DFT results

beta-Si3N4, carbon–vacancy complex (C_N–V_N), charge -1, spin 1/2, on the N site with 3 Si at a mean 1.73 Å and the N site with 3 Si at a mean 1.74 Å, about Cs symmetry, nucleus: N with 3 Si at 1.72 to 1.78 Å, 4.55 Å from the atom with the most spin | DFT-HSE06 | principal ¹⁴N hyperfine value (smallest in size) 15.3 MHz | principal ¹⁴N hyperfine value (middle in size) 15.4 MHz | principal ¹⁴N hyperfine value (largest in size) 22.9 MHz | core-polarization part of the isotropic ¹⁴N hyperfine coupling -2.17 MHz
wurtzite AlN in P63mc, C on N's site next to a vacancy of N, charge +3, spin 1/2, about Cs symmetry, nucleus: N with 4 Al at 1.81 to 1.92 Å, 3.05 Å from the atom with the most spin, mean of 2 alike | DFT-HSE06 | principal ¹⁴N hyperfine value (smallest in size) 0.00 MHz | principal ¹⁴N hyperfine value (middle in size) -0.07 MHz | principal ¹⁴N hyperfine value (largest in size) 2.46 MHz | core-polarization part of the isotropic ¹⁴N hyperfine coupling -0.66 MHz
Si2N2O in Cmc2_1, fluorine–vacancy complex (F_O–V_Si), charge -2, spin 1/2, about C1 symmetry, nucleus: N with 2 Si at 1.68 Å, with the most spin | DFT-HSE06 | principal ¹⁴N hyperfine value (smallest in size) 15.1 MHz | principal ¹⁴N hyperfine value (middle in size) 16.4 MHz | principal ¹⁴N hyperfine value (largest in size) 126 MHz | core-polarization part of the isotropic ¹⁴N hyperfine coupling -35.9 MHz
GaN, germanium atom occupying a nitrogen lattice site, charge +2, spin 3/2, about C3v symmetry, nucleus: N with 4 Ga at 1.90 to 1.97 Å, 3.25 Å from the atom with the most spin, mean of 6 alike | DFT-HSE06 | principal ¹⁴N hyperfine value (smallest in size) 1.84 MHz | principal ¹⁴N hyperfine value (middle in size) 1.86 MHz | principal ¹⁴N hyperfine value (largest in size) 6.41 MHz | core-polarization part of the isotropic ¹⁴N hyperfine coupling -1.42 MHz